## Cd₂Zn₃S₂Se₃ [R3m], +1% biaxial strain in the (11-20) plane
r²SCAN results
minimum optical phonon frequency ω_min at the Γ point (imaginary modes negative): 30.17 cm⁻¹